Simulation summary

rev-vdW-DF2//r²SCAN+rVV10 gives the reaction Si-H* + Hf(MeCp)2Me(OMe) → Si-Hf(MeCp)2(OMe)* + CH4 (ligand exchange on a hydrogen-ended surface) on H-terminated Si(100)-(2×1) with one H per dimer atom (1.18 nm² cell) (remark: not checked against measurements) an adsorption energy before reaction (negative if bound) of -0.62 eV, an overall reaction energy, from separated reactants to separated products of -1.06 eV, an E(separated products, best site found) − E(separated reactants) of -1.27 eV and a reaction energy ΔE, separated reactants → adsorbed products (before desorption) of -0.57 eV.